Computed values

Formula, Symmetry, Functional, Calculated E_g [eV]
lanthanum tantalum niobium oxide La5TaNbO12, C2, BEEF-vdW, 0.00